Computed values

RbAgC2N2 (R-3) by DFT (PBE) (remark: doubtful) -> hole mass (harmonic mean over directions) 2.432 m_e
TiPdSi2 (Pmn21) by PET-MAD-S 1.6 (machine-learned potential) -> shear modulus (Hill average) 48.70 GPa, Young's modulus (Hill average) 130.8 GPa